Simulation summary

Q: What does HSE06 give for N on Si's site next to Sn on Si's site in diamond cubic Si (space group Fd-3m) (charge 0, spin 1/2, about C3v symmetry, nucleus: Si with 4 Si at 2.35 to 2.36 Å, 6.0 Å from the atom with the most spin, mean of 3 alike) (remark: the isotropic part lacks core polarization)?
A: The ²⁹Si A-tensor principal component of least magnitude is -17.6 MHz, the ²⁹Si principal hyperfine coupling constant (intermediate in magnitude) is -18.2 MHz and the silicon-29 hyperfine interaction along the principal axis of strongest coupling is -22.6 MHz.